Computed values

| Crystal | Symmetry | Case | Method | Theoretical smallest direct gap [eV] |
|---|---|---|---|---|
| PbZrO$_3$ (lead(II) zirconate) | No. 221 | same cell size and shape as PbTiO$_3$ | PBEsol | 2.363 |